Simulation summary

[r2SCAN+rVV10] lutetium zirconium oxide Lu2Zr2O7 (C2/m, #12), (110) face, 5.4 Å film: electron affinity = 3.00 eV